DFT results

Ba2V(BO3)2 [C2/m] by HSE06 => maximum absolute site-projected moment within V spheres 2.29 μB
Rb3Tl3CrBr8 [C2/m] by HSE06 => maximum absolute site-projected moment within Cr spheres 3.61 μB
SrNiIrO6 [P312] by HSE06 => maximum absolute site-projected moment within Ir spheres 1.16 μB, maximum absolute site-projected moment within O spheres 0.21 μB
KTl2MnBr6 [P-1] by HSE06 => maximum absolute site-projected moment within Mn spheres 3.96 μB